Formula, Space group, Functional, Principal component of the electric field gradient at the tantalum site [×10²¹ V/m²], Quadrupole asymmetry parameter for tantalum, Absolute value of eQV_zz/h at the tantalum nucleus [MHz], max. NQR freq. (Ta) [MHz], Principal component of the electric field gradient at the tungsten site [×10²¹ V/m²], Quadrupole asymmetry parameter for tungsten
Rh6WTa, "P4/mmm, No. 123", r²SCAN, -1.02, 0.00, 78.5, 16.8, 1.55, 0.00